First-principles data

Q: What does DFT (LDA) give for a 2D sheet of SnZrSSe3?
A: The unit-cell parameter a is 3.664 Å, the b-axis lattice constant is 6.563 Å, the average nearest-neighbor distance ⟨d_NN⟩ is 2.587 Å, the vertical height h between the lowest and highest atoms is 3.245 Å and the average distance from Se to its 3 nearest neighbors is 2.693 Å.

Q: What does DFT-r2SCAN give for AlIn2GaTe3Se (space group Immm)?
A: The formation energy per atom is -0.32 eV atom⁻¹.

Task: estimate the DFT-PBE result for the Sr(Ca) defect in Pt5Ca (space group P6/mmm) (substitution level 1/6) (remark: doubtful: it includes the strain energy of another functional's geometry).
Answer: substitutional energy 0.02 eV

Q: What does PBE+D3(BJ) give for a 2D sheet of Sn3GeSSe7 (space group Pm) (thickness 1 layer)?
A: The directionally averaged hole effective mass (harmonic mean) is 0.359 m_e.

Q: What does PET-OMat-S (machine-learned potential) give for a (11-20)-oriented PdCo surface (space group R-3m) (thickness t = 5.4 Å)?
A: The E_surf is 1.70 J/m2.

Q: What does DFT-HSE06 give for a (11-20) film of MoN (about 9 Å thick) (remark: doubtful: this k-mesh is coarse for a metal)?
A: The work function Φ is 4.36 eV.

Task: estimate the DFT-PBEsol result for the (110) surface of B2 IrAl (space group Pm-3m) (19.0 Å film).
Answer: D(E) averaged from about 0.2 eV below to about 0.2 eV above E_F 0.239 states/eV per atom

Q: What does SevenNet-0+D3(BJ) (machine-learned potential) give for the neutral Sn(Se) defect (site 2 of 3) in SnHfSSe3 (space group P3m1) (24-atom supercell, referenced to the pure elements)?
A: The E_form is 1.86 eV.